Computed values

LAK on r2SCAN geometries predicts that an O atom (bonded to 2 In, 1 Ga and 1 Zn; 3.18 Å from the defect) at an O vacancy holding one H (charge +1; as H on metal; the missing O was bonded to 1 In, 2 Ga and 1 Zn; nearest metals Ga at 1.9 Å, In at 2.4 Å, Zn at 2.5 Å, Ga at 2.6 Å and Ga at 3.5 Å) in non-crystalline In–Ga–Zn oxide with [In]:[Ga]:[Zn] = 3:2:1 (remark: such values missed their lab check; a learned potential made the glass) has a ¹⁷O quadrupole coupling constant (C_Q) of 2.45 MHz.